ordered GeS$_{1.75}$Te$_{0.25}$ [Pm], cell parameters taken from Hf$_{4}$S$_{7}$Te
functional: HSE06+D3(BJ)
calculated energy band gap: 0.00 eV